First-principles data

monoclinic TiWCo3 in Cc, monoclinic
functional: PET-OMat-S (machine-learned potential)
formation energy: -0.11 eV atom⁻¹